According to r²SCAN, the LiPdAl2 (110) surface (Fm-3m, cubic) has a specific surface energy of 1.2 J m⁻².

At the r²SCAN level, the La4Cu3O4S4 (112) surface (I-42m, tetragonal) shows a specific surface energy of 0.8 J m⁻².

At the r²SCAN level, the (061) surface of Ta2Be3 (Cmcm) shows a specific surface energy of 3.1 J m⁻².

According to r²SCAN, the Mg7Pt2Au2 (013) surface (Imm2, orthorhombic) has a specific surface energy of 1.0 J m⁻².

At the r²SCAN level, the (100) surface of BiPd2O4 (P-1) shows a specific surface energy of 0.9 J m⁻².

According to r²SCAN, the (100) surface of Cs16Hg7SnI8Br24 (Cm) has a specific surface energy of 0.1 J m⁻².

According to r2SCAN+U, the (11-23) surface of Ho3CrO6 (R-3) (remark: may be polar) has a specific surface energy of 1.5 J m⁻².

At the r²SCAN level, the pyrochlore yttrium dititanate (111) surface shows a specific surface energy of 1.3 J m⁻².